Calculated properties

## MgSc2N (P6_3/mmc), (10-10) facet, 11.1 Å film
LDA results
density of states within about 0.2 eV of the Fermi level: 0.850 states/eV per atom

## Ta2NbGa2 (P4/mbm), (100) facet, 10.3 Å film
HSE06 results
remark: doubtful: it includes the strain energy of another functional's geometry
surface energy: 2.94 J/m²

## HfTiS4 (C2/m), 2D form, 1 layer
HSE06+D3 results
electron affinity: 5.38 eV

## Ni2CuIn2 (P-3m1), (10-10) facet, 14.3 Å film
r²SCAN results
density of states within about 0.2 eV of the Fermi level: 0.560 states/eV per atom

## MgCdSSe (P3m1), (11-20) facet, 4.2 Å film
r²SCAN results
electron affinity: 3.38 eV

## Al3InGe4O14 (R-3m)
MACE-MPA-0 (machine-learned potential) results
formation energy: -2.00 eV per atom

## Ba2InPbP (P21/m)
r²SCAN results
shortest distance between two atoms: 2.501 Å

## Ru2BiO6 (P-31m)
optPBE-vdW results
density of states within about 0.4 eV of the Fermi level: 0.786 states/eV per atom